DFT results

| crystal | system | functional | remark | result |
|---|---|---|---|---|
| H-terminated Si(110) except at the reaction site | reaction GeH4(g) → GeH3* + H* (dissociative adsorption; GeH3 goes to the Si atom and H to the Ge atom) at two bonded surface atoms (bare Si and bare Ge), in-plane supercell area 1.25 nm² | rev-vdW-DF2//r2SCAN+rVV10 | not checked against measurements | adsorption energy before reaction (negative if bound) -0.34 eV; reaction energy (from the separated reactants to the product, at the best site found) -1.91 eV |
| hexagonal boron nitride | Vac_B, at the measured lattice, charge -1, spin 1, about D3h symmetry, nucleus: N with 3 B at 1.44 to 1.47 Å, 2.45 Å from the atom with the most spin, mean of 6 alike | DD-PBE0 on HSE06 geometries | - | isotropic ¹⁴N hyperfine coupling a 5.14 MHz; axial ¹⁴N hyperfine coupling b (A∥ = a + 2b) 0.87 MHz; quadrupole coupling eQVzz/h of ¹⁴N -0.16 MHz; net spin on the atom (in its Voronoi cell) 0.026 electrons |
| amorphous InGaZnO_x (In/Ga/Zn molar ratio 2/1/2) | O atom (neighbours Ga at 1.84 Å (which has 4 O), Zn at 1.98 Å (4 O), Zn at 2.05 Å (3 O), Zn at 2.08 Å (4 O); 2.99 Å from the defect) at an O vacancy holding two H (charge 0; as two H on metals; the missing O was bonded to 1 In, 1 Ga and 2 Zn; nearest metals Zn at 2.0 Å, Zn at 2.0 Å, Ga at 2.5 Å, In at 2.8 Å and Zn at 3.1 Å) | DFT (r2SCAN) | such values missed their lab check; a learned potential made the glass; includes a lasting rearrangement of the glass; the sign means little, as η is near 1 | quadrupole coupling C_Q of ¹⁷O 2.49 MHz; field-gradient asymmetry η 0.96 |
| RuO4/a-Si2N2O (surface groups per nm²: 1.7 NH2, 3.4 OH, 3.4 NH) | coverage 0.85 per nm², reacted: RuNO4H2 (with NH2 from the surface, on Si) | r2SCAN+rVV10 | not checked against measurements; one small patch, and a learned potential made the glass; the surface is metastable, as it has a lower form; other products may be lower | reactive adsorption energy from the gas (negative if exothermic) -0.80 eV |